We ran vdW-DF-cx on orthorhombic Ti2FeIr2PdZnGa (space group #24) (remark: doubtful: it includes the strain energy of another functional's geometry) and found that its ΔHf is -0.66 eV atom⁻¹. When the tetragonal Ca4SnP (101) surface (space group #123) (4.1 Å film) is calculated with HISS+SOC (remark: doubtful: it includes the strain energy of another functional's geometry), the E_surf is 0.49 J m-2. We ran PET-OMat-S (machine-learned potential) on tetragonal Fe2PtPdNi2 (space group #123) and found that its GH is 75.94 GPa, its aggregate Young's modulus Y (VRH) is 196.6 GPa, its elastic stiffness c11 is 291.8 GPa, its elastic stiffness c12 is 65.39 GPa, its elastic stiffness c13 is 125.3 GPa and its elastic stiffness c33 is 216.7 GPa. When substitutional Nb on the Hf site (Nb_Hf) (site 2 of 3) in trigonal Hf3S4Te2 (space group #156) (1 in 12) is calculated with r2SCAN+D3(BJ)-ATM, the DOS within ~0.4 eV of EF is 0.268 states/eV per atom. When a neutral Ti antisite on the Ge site (Ti_Ge) in tetragonal TiIrCoGe (space group #119) (32-atom cell, from the pure elements) is calculated with GGA-PBEsol, the energy of formation is 0.02 eV. We ran r²SCAN on orthorhombic RbKMgSnTe4 (space group #23) and found that its transverse elastic wave velocity in the polycrystal is 1.574 km s⁻¹ and its Debye temperature derived from elastic moduli is 157.4 K. When the tetragonal Ga5P4As (100) surface (space group #119) (5.8 Å film) is calculated with HSE, the mean NN distance is 2.355 Å, the geometric slab thickness excluding atomic radii is 4.479 Å and the shortest nearest-neighbor distance is 2.328 Å. When Pb substituting for As (site 1 of 2) in Hf2As (space group P31m) (1 in 9) is calculated with r²SCAN, the a is 7.289 Å, the lattice constant c is 3.819 Å, the ⟨dNN⟩ (dopant site, 9-fold coordination) is 2.866 Å and the change in cell volume per atom is 2.479 %. We ran r²SCAN on substitutional Sn on the Zr site (Sn_Zr) (6-fold site) in Zr3AlC2 MAX phase (space group #194) (1 in 18) and found that its substitution energy E_sub is 6.00 eV. When the tetragonal Ti8Zn (110) surface (space group #139) (12.2 Å film) is calculated with GGA-PBEsol, the DOS within ~0.2 eV of EF is 1.770 states/eV per atom. We ran r²SCAN on tetragonal Fe3Co2 (space group #139) and found that its a is 2.835 Å and its lattice constant c is 14.30 Å. When a neutral C vacancy defect (Vac_C) in orthorhombic RbCO2 (space group #55) (32-atom cell, from the pure elements) is calculated with r²SCAN, the energy of formation is 3.43 eV. When monoclinic Bi3SbS2Se2Te2 (space group #8) is calculated with SevenNet-0 (machine-learned potential) (remark: doubtful: it includes the strain energy of another functional's geometry), the ΔHf is -0.32 eV atom⁻¹. We ran LDA on the tetragonal SrHfPt (100) surface (space group #129) (9.3 Å film) and found that its work function Φ is 2.47 eV. When the tetragonal ZrFe4Si2 (100) surface (space group #136) (3.4 Å film) is calculated with HSE (remark: doubtful), the work function Φ is 4.38 eV. We ran r2SCAN+SOC on substitutional I on the Te site (I_Te) in tetragonal Nb2Te (space group #129) (1 in 8) and found that its DOS within ~0.4 eV of EF is 0.646 states/eV per atom. When a neutral Rb vacancy in CsRbK2OI2 (space group I4mm) (35-atom cell, from the pure elements) is calculated with r²SCAN, the energy of formation is 2.16 eV. When monoclinic NaLi3PtO4 (space group #8) is calculated with MACE-MPA-0 (machine-learned potential), the transverse elastic wave velocity in the polycrystal is 2.215 km s⁻¹ and the Debye temperature derived from elastic moduli is 321.8 K. We ran HSE03 on a neutral Sn vacancy defect (Vac_Sn) in monoclinic Nb5GaSn2 (space group #15) (32-atom cell) and found that its DOS within ~0.4 eV of EF is 0.543 states/eV per atom. We ran r²SCAN on Nb substituting for W (next to 8 W) in Ta4W5 (space group I4/mmm) (1 in 15) and found that its DOS within ~0.4 eV of EF is 0.725 states/eV per atom. When the (010) surface of Cd2ZnS2Te (space group Imm2) (6.3 Å film) is calculated with HSE12+SOC, the theoretical Eg is 2.08 eV. When a neutral Cu antisite on the Sn site (Cu_Sn) (site 2 of 3) in trigonal Ni2Au3CuSn6 (space group #164) (36-atom cell) is calculated with GGA-PBEsol, the DOS within ~0.4 eV of EF is 0.407 states/eV per atom. When tetragonal Li2ClBr (space group #122) is calculated with HSE, the theoretical largest energy gap near the Fermi level is 6.566 eV and the theoretical E_LUMO − E_HOMO is 6.566 eV. When AgCuAl2Te4 (space group I-42m) is calculated with r²SCAN, the a is 6.097 Å and the lattice constant c is 12.46 Å. We ran GGA-PBEsol on hexagonal MgZnGa (space group #187) and found that its ΔHf is -0.11 eV atom⁻¹. We ran PBE0 on a neutral In-on-P antisite (site 2 of 3) in In2PSb (space group P3m1) (36-atom cell) (remark: doubtful: the moment doesn't fit the electron count, so bands are partly filled on this k-mesh) and found that its net spin magnetic moment per cell is 1 Bohr magnetons and its largest on-site spin moment is 0.142 Bohr magnetons. We ran r2SCAN+SOC on the (10-10) surface of Ta2Mo2CN (space group P-3m1) (13.4 Å film) and found that its work function Φ is 3.86 eV. When a neutral Ni vacancy defect (Vac_Ni) (next to 6 Cu and 6 Ni) in trigonal Ni7Cu2 (space group #162) (27-atom cell) is calculated with r²SCAN, the DOS within ~0.4 eV of EF is 1.052 states/eV per atom, the spin polarization around the Fermi energy is -70.17 %, the net spin magnetic moment per cell is 13.68 Bohr magnetons and the largest on-site spin moment is 0.781 Bohr magnetons. When the (11-20) surface of NbMoRuC (space group P-6m2) (6.0 Å film) is calculated with r2SCAN+D3(BJ)-ATM, the E_surf is 2.98 J m-2. We ran HSE on Sr2IrNi (space group R3m) and found that its DOS within ~0.4 eV of EF is 0.590 states/eV per atom. When substitutional Br on the S site (Br_S) (site 1 of 8) in trigonal Hf2ZrNbS8 (space group #156) (1 in 32) is calculated with TM, the DOS within ~0.4 eV of EF is 0.308 states/eV per atom. We ran HISS on the (10-10) surface of CoAuCu4Sn6 (space group P-3m1) (3.5 Å film) (remark: doubtful: it includes the strain energy of another functional's geometry) and found that its E_surf is 0.56 J m-2.